First-principles data

We ran optB86b-vdW on orthorhombic intermetallic MoCo5 [Cmmm] and found that its density of states within about 0.2 eV of the Fermi level is 1.291 states/eV per atom, its spin polarisation near the Fermi level is -30.70 % and its largest spin moment on one atom is 1.282 μB. When cubic intermetallic ScMn2 [Fd-3m] (on the lattice of HoMn2) is calculated with GGA-PBEsol, the density of states within about 0.2 eV of the Fermi level is 1.363 states/eV per atom and the spin polarisation near the Fermi level is 31.70 %.